Computed values

hexagonal Bi2Cr3O8 (#186) / r2SCAN+U / sizes of spin moments (with spin-orbit coupling, Cr): 2.25 μB / net spin moment (with spin-orbit coupling): 7.99 μB per formula unit